According to r2SCAN+rVV10, cubic B1 Ni6 Zn2 [Fm-3m] has an elongation ratio of the Wulff shape of 1, a Wulff shape flatness of 1, an average surface energy of the equilibrium crystal shape of 2.51 J/m2, an E_f of a 5 nm nanoparticle of 0.010 eV/atom and a sphericity Ψ of the equilibrium particle shape of 0.97.
According to r2SCAN+rVV10, LaBi3Se6 [P21/m] has an elongation ratio of the Wulff shape of 1.32, a Wulff shape flatness of 1.12, an area fraction of the dominant facet family in the Wulff shape of 20 %, an average surface energy of the equilibrium crystal shape of 0.46 J/m2, an E_f of a 5 nm nanoparticle of -0.806 eV/atom and a sphericity Ψ of the equilibrium particle shape of 0.92.